* MnNiGe (space group P6_3/mmc, #194): r2SCAN (remark: doubtful) formation energy -0.30 eV/atom
* Cd3Sn3S4Se2 (space group C2/m): LDA (remark: doubtful: it includes the strain energy of another functional's geometry) formation energy -0.49 eV/atom
* SrMoF6 (space group R-3m, #166): MS-B86bl (remark: doubtful: it includes the strain energy of another functional's geometry) formation energy -2.79 eV/atom
* Mg3HfTi2Pd6 (space group Cmmm, #65): r2SCAN+rVV10 (remark: doubtful: it includes the strain energy of another functional's geometry) formation energy -0.65 eV/atom
* Pt3Rh3Al2 (space group Pmmm, #47): rev-vdW-DF2 (remark: doubtful: it includes the strain energy of another functional's geometry) formation energy -0.58 eV/atom
* Cd2Zn5Te7 (space group R3m): PET-OMAD-S (machine-learned potential) formation energy -0.38 eV/atom
* Ca4P2BrCl (space group I-4, #82): vdW-DF2 (remark: doubtful: it includes the strain energy of another functional's geometry) formation energy -1.61 eV/atom
* Mn2Co3Sn (space group P-3m1, #164): HSE06 (remark: doubtful: it includes the strain energy of another functional's geometry) formation energy -0.10 eV/atom
* In4PAsSb2 (space group I-42m, #121): PBEsol formation energy -0.11 eV/atom
* hexagonal U3O8: HSE06 formation energy -3.40 eV/atom [measured: U3O8 (alpha): formation enthalpy = -3574.8 kJ/mol (298 K)]
* Ba2PdS (space group R-3m, #166): rMS-RPBEl formation energy -1.21 eV/atom
* Mg2Hg2S3Se (space group R-3m, #166): r2SCAN formation energy -0.82 eV/atom